First-principles data

| crystal | case | functional | remark | uptake rate ratio, Mo(110) versus bare Al2O3 (log10), at 250 °C | uptake rate ratio, Mo(110) versus bare Al2O3 (log10), at 350 °C |
|---|---|---|---|---|---|
| clean Mo(110) relative to clean a-Al2O3 | initial uptake of bis(ethylbenzene)molybdenum with no inhibitor, precursor pressure of 10 Pa | transition-state theory on rev-vdW-DF2//r2SCAN+rVV10 (no better than guessing on published processes) | this method missed its lab check on sticking probabilities; first steps on ideal surfaces, not a film's selectivity; one patch of a glass that a learned potential made; this approach missed its lab check on selectivity; uptake on Mo(110) may be too high; uptake on bare Al2O3 is rough | 6.9 | 7.1 |